DFT results

Crystal & Space group & Case & Theory & Remark & Result \\
\hline
Cu$_{11}$Zn$_3$GeS$_{15}$ & P31m & - & r2SCAN, for the best-conducting or the mean polarisation & above a zero of ε1 at 1.21 eV that is too damped to count & energy of the lowest plasmon for the best-conducting or the mean polarisation 18.98 eV \\
Mg$_3$B$_5$C & Cmmm & - & r2SCAN meta-GGA & - & resistivity at 300 K of a square wire 8 nm wide in r2SCAN, with any correction for spin-orbit coupling 18.5 μΩ cm; Drude lifetime of the electrons at 300 K in r2SCAN, with any correction for spin-orbit coupling 26.2 fs; phonon-limited resistivity at 77 K by Ziman's formula in r2SCAN, with any correction for spin-orbit coupling 0.10 μΩ cm; plasma energy in r2SCAN, with any correction for spin-orbit coupling 5.37 eV; rise of the phonon-limited resistivity with temperature at 300 K in r2SCAN, with any correction for spin-orbit coupling 0.672 % per K; ratio of the highest to the lowest resistivity by direction in r2SCAN, with any correction for spin-orbit coupling 2.34 \\
AlGe$_2$Si$_2$As & Pmn2$_1$ & - & r2SCAN+rVV10 & - & density 3.87 g/cm³; energy above competing phases 26 meV/atom; cohesive energy 4.27 eV/atom \\
Sc$_2$TiN$_2$ & P$\bar{3}$m1 & - & r2SCAN+D4 & - & energy of formation -1.72 eV/atom \\
rynersonite (calcium metatantalate) & - & - & Meep, on r2SCAN with the gap of HSE06 & - & efficiency of a flat lens's zone at 365 nm 71 % \\
LaCuTeSe & P2$_1$/c & - & r2SCAN+rVV10 & - & net moment 0.00 μB/atom \\
pyroxmangite (MnSiO3) & P-1 & - & r2SCAN+U, quasi-harmonic to first order & - & mean linear thermal expansion at 300 K by r2SCAN+U 6.7 10⁻⁶/K; mean linear thermal expansion from 300 to 1000 K by r2SCAN+U 7.9 10⁻⁶/K; mean Grüneisen parameter at 300 K by r2SCAN+U 0.77; thermal pressure coefficient at 300 K by r2SCAN+U 1.87 MPa/K \\
Ta$_2$OsAl$_3$(10$\bar{1}$1) slab & P6$_3$/mmc & - & GGA-PBEsol & - & surface energy 2.42 J/m2 \\
Li$_5$Ag$_2$CuMg$_4$Ge$_4$Te$_{16}$ & P$\bar{4}$ & - & r2SCAN meta-GGA & - & volume 31.3 Å³/atom \\
FeCo$_5$Ga$_4$ & P4/mmm & - & r2SCAN, for the best-conducting or the mean polarisation & above a zero of ε1 at 1.05 eV that is too damped to count & energy of the lowest plasmon for the best-conducting or the mean polarisation 18.01 eV \\
GeV$_2$O$_6$ & P$\bar{1}$ & - & Boltzmann equation in the hybrid HSE06 & - & share of the lattice thermal conductivity that is tunnelling between modes at 300 K by the Boltzmann equation in HSE06 3.70 %; mean width of the phonons, as a share of their frequency, at 300 K by the Boltzmann equation in HSE06 2.02 % \\
Pt3Te4 & P-3m1 & spin-orbit: if heavy & Eliashberg theory (on r2SCAN's linear response, with PBEsol's spin-orbit correction) & - & coherence length without defects in r2SCAN, with any correction for spin-orbit coupling 153 nm; spread of the superconducting gap over the Fermi surface in r2SCAN, with any correction for spin-orbit coupling 43 %; product of λ and the phonons' mean square energy in r2SCAN, with any correction for spin-orbit coupling 78 meV² \\